Calculated properties

## ZrCuSiAs (P4/nmm), neutral Cu-on-As antisite, 32-atom cell, from the pure elements
DFT-LDA results
remark: doubtful: it includes the strain energy of another functional's geometry
formation energy: 1.87 eV

## Ca4In4SbAs3 (R3m), neutral As vacancy, 24-atom cell, from the pure elements
DFT (PBEsol) results
formation energy: 2.24 eV

## Ti3Hf2C2N3 (R3m), V(Ti)^× center (site 3 of 3), pure-element reservoirs, 40-atom supercell
LAK results
remark: doubtful: it includes the strain energy of another functional's geometry
formation energy: 5.87 eV

## YNbO4 (P2/c), H(i)^× center, pure-element reservoirs, 24-atom supercell
DFT (PBEsol) results
formation energy: 1.59 eV